{"compound": "NaCuH2Se2", "space_group": "Pccm", "method": "PBE", "formation energy from the elements [eV atom⁻¹]": -0.26}